DFT results

Within r2SCAN on HSE06 geometries, a pair made of Sc substituting for Ga and a missing N atom in hexagonal GaN (charge -1, spin 1, about Cs symmetry, nucleus: Ga with 4 N at 1.94 to 1.95 Å, 5.08 Å from the atom with the most spin) (remark: the ground state is unsure) is found to have a spin density integrated over the atom's Voronoi cell of 0.013 electrons. Co on Al's site in α-Al2O3 [R-3c] (charge +1, spin 1/2, about C3 symmetry, nucleus: Co with 6 O at 1.86 to 1.90 Å, part of the defect and with the most spin) was studied in hybrid DFT (HSE06), where its spin density integrated over the atom's Voronoi cell equals 1.085 electrons, its l = 0 projected spin population in the atom's PAW sphere equals 0.007 electrons, its net p-electron spin within the atom's projector augmented-wave sphere equals 0.018 electrons and its d contribution to the site's PAW-sphere spin magnetisation equals 1.056 electrons.